Calculated properties

Task: estimate the r2SCAN result for migration of the C interstitial in C-type O3Y2 (path: the lowest for long-range travel along one line, charge -2) (remark: a rival form or path lies close; it may have changed its form; not checked against measurements).
Answer: migration barrier at -2% biaxial strain in the (001) plane in the most favourable orientation 1.620 eV and migration barrier at +2% biaxial strain in the (001) plane in the most favourable orientation 1.715 eV